| Formula | Case | Functional | Remark | Initial-state N 1s BE shift due to the defect for the atom with the highest of 3 distinct values 3.4 Å from its center [eV] | Defect-induced initial-state Ga 2p core-level shift for one atom 3.4 Å from the defect center [eV] |
|---|---|---|---|---|---|
| Si₃N₄/GaN stack with interfaces on the polar GaN faces | interstitial H (charge +1; 1.9 Å into the amorphous Si3N4 from the interface at the N face (000-1) of GaN; nearest its centre are H at 0.0 Å, N at 1.0 Å and H at 1.7 Å) in a stack | PBEsol on HSE06 geometries | atoms' shifts narrowly missed their lab check; one small model of the interface | 0.55 | 0.13 |